DFT results

Within PBEsol ΔSCF on HSE06 geometries, a C atom (bonded to 1 H at 1.10 Å and 3 Si at 1.86 to 1.87 Å; bonded to the added H; 1.0 Å into the 4H-SiC from the interface at the Si face (0001) of 4H-SiC) at a Si vacancy with added 2 H (charge 0; 3.0 Å into the 4H-SiC from the interface at the Si face (0001) of 4H-SiC) in a stack of 4H-SiC with SiO2 films on its polar faces (remark: atoms' shifts narrowly missed their lab check; one small model of the interface) is found to have a C 1s core-level shift (CLS) referenced to the same atom in the defect-free cell of -0.03 eV, an initial-state term of ΔE_B(C 1s) relative to the same atom in the defect-free model of -0.33 eV and a final-state contribution to the C 1s core-level shift relative to the same atom without the defect of 0.30 eV.
Within r²SCAN, silicon on the germanium site in hexagonal germanium(IV) oxide (charge 0, C2 symmetry, local vibrational mode: the 8th highest of 10, in a phonon gap) (remark: its lab check passed, but had no case like this) is found to have a change in harmonic wavenumber when the defect's silicon-28 atom is replaced by silicon-30 of -2.7 cm^-1.
The reaction BH3(g) → BH2* + H* (dissociative adsorption; BH2 goes to the Ge atom and H to the Si atom) at neighbouring atoms of two dimers in one row (bare Si and bare Ge) on adsorbate-free Si(001)-(2×1) (A = 2.36 nm² per surface cell) was studied in rev-vdW-DF2//r2SCAN+rVV10 (remark: r2SCAN+rVV10 missed its lab check on barriers; a higher saddle may lie on the way; the saddle covers only a later part of the step; the saddle covers only part of the step), where its reverse reaction barrier equals 0.32 eV.
Within HSE06-D3(BJ)//r2SCAN+rVV10, the etch step HCl(g) → Cl (on 1 Zn) + H (on 1 S), with the surface's Zn-S parted (HCl splitting its H-Cl bond, starting over Zn and S) on bare zinc-blende ZnS(110) (simulation cell of 1.22 nm²) (remark: not checked against measurements) is found to have an energy of adsorption before reaction (negative = favourable) of -0.59 eV, a ΔE_rxn from isolated reactants to product of -0.21 eV and a ΔE of the same dissociation, separated reactants to lowest-energy product found, bonding not necessarily as in the equation of -0.53 eV.